Simulation summary

crystal  space group  system  method  remark  result  experiment
Mo3Tl3Te4  P63/m  non-spin-polarized  r²SCAN  -  atomic volume 30.0 Å³ per atom  -
PbHSI  C2/m  -  HSE06  -  computed smallest direct gap 2.88 eV  -
FeTiLiH6  F-43m  -  r²SCAN  -  computed band gap 0.00 eV  -
VBiO3  Cc  -  PBE+U  the magnetic order is undecided  maximum local magnetic moment 1.52 Bohr magnetons; magnetization 0.36 T; min(E_non-FM) − E_FM 0.0 meV per magnetic atom  -
L12-ordered Pd3Co  -  -  PBE  -  maximum local magnetic moment 2.09 Bohr magnetons; magnetization 0.62 T; magnitude of the spin polarization at the Fermi level 72 %; min(E_non-FM) − E_FM 36 meV per magnetic atom  Pd3Co (phase not stated): ordered moment 1.92 μB (for Co, neutron diffraction); Pd3Co (phase not stated): saturation moment per atom 0.85 μB (extrapolated to 0 K and infinite field, magnetic induction)
antiferroelectric NaCN  -  -  PBE  -  net magnetization 0.00 μB/atom  -
Fe2Mn3Se6  C222  -  HSE06  -  computed band gap 1.16 eV  -
Na2HgO2H2  I4/mmm  -  r2SCAN+rVV10  -  computed smallest direct gap 3.05 eV  -
MgCr5SeS7  R3m  -  r²SCAN  -  maximum local magnetic moment 3.27 Bohr magnetons; magnetization 0.70 T; magnitude of the spin polarization at the Fermi level 100 %; min(E_non-FM) − E_FM 27.8 meV per magnetic atom  -
2H-NbLiSe2  -  -  optB86b-vdW  -  density ρ 5.94 g/cc  -
NiSiSe  P213  -  PBE  -  rigidity modulus 71 GPa; Young's modulus 176 GPa  -
ZrMn2Pt3Sb3  Imm2  double counting: fixed, kelvin: 600  PBEsol+DMFT at 600 K with a fixed double counting  -  percentage of magnetic-ion-derived states at the poorer edge of the DMFT gap E_g, reported as 0 if E_g is zero or set by a wide band 0.0 %  -
SnPb2F6  P31m  -  r²SCAN  -  E_form -2.46 eV/atom  -
Ca4Gd3At17  Cm  -  r²SCAN  -  E_form -1.42 eV/atom  -
Mn2Pd4InSb  P4/mmm  -  r²SCAN  -  atomic volume 16.4 Å³ per atom  -
KAs4O6N3  P6/mmm  gap: HSE06, wavelength: 589, thickness: 500  an independent-particle absorption spectrum (r2SCAN+rVV10, shifted to HSE06's gap)  -  Abbe number 26.2  -